We ran PBEsol on the titanium vanadium niobium oxide TiVNb$_2$O$_8$ (space group Immm) (remark: doubtful: the cell and its end members may not have kept one structure) and found that its energy of mixing from VNbO4 and TiNbO4 in the Cmm2 structure is -7.164 meV/atom.